Calculated properties

formula  symmetry  method  remark  E_f [eV atom⁻¹]
ordered In₀.₅Ga₀.₂₅Al₀.₂₅Sb  R3m  AM05  -  -0.08
CsSnBr3  R-3c  r²SCAN  -  -1.47
CaPdRuSiGe  C222₁  r²SCAN  -  -0.75
HfMo2N  Cmmm  GGA-PBEsol  -  -0.52
HfAg₂  P6/mmm  PET-MAD-S 1.6 (machine-learned potential)  -  0.00
Sr₂PdPtPb₆  Amm2  GGA-PBEsol  -  -0.38
Ag₂PbSTe₂  Cmc2₁  r²SCAN  -  -0.12
Zr6PdSb  Pm-3  GGA-PBEsol  -  -0.43
ordered NiGa₀.₅Al₀.₅  P4/mmm  MS-PBEl  -  -0.56
ordered Cs₀.₅Rb₁.₅Te  P4̄m2  GGA-PBEsol  -  -1.00
LiBaAlBi₂  I4̄m2  PBEsol+D3(BJ)  doubtful: it includes the strain energy of another functional's geometry  -0.56
CdPbSe₂  Pmc2₁  GGA-PBEsol  -  -0.43
CuPtAg₄  C2/m  r²SCAN  -  0.03
Al₂SeSTe  Cc  r²SCAN  -  -0.97
Mg2ZnCdSe4  Cm  r²SCAN-L  -  -1.06
CaAuInGa  C2/m  HSE  -  -0.59
ordered ZnTe₀.₅Se₀.₅  Cm  AM05  doubtful: it includes the strain energy of another functional's geometry  -0.39
HfCu₃S₄  P4̄3m  PBEsol+SOC  doubtful: it includes the strain energy of another functional's geometry  -0.61
HfCo₂B₂  I4/mmm  GGA-PBEsol  -  -0.75
TaW₄Mo  Cmm2  PBEsol+SOC  doubtful: it includes the strain energy of another functional's geometry  -0.03
BaAuZnIn  R3m  LDA  doubtful: it includes the strain energy of another functional's geometry  -0.41
LaLuCu₂O₂Se₂  P4mm  HSE  -  -2.13
Ti₃VC₄  Pm3̄m  RPA@r²SCAN  -  -0.79
L10 VPt  -  RPA@r²SCAN  -  -0.62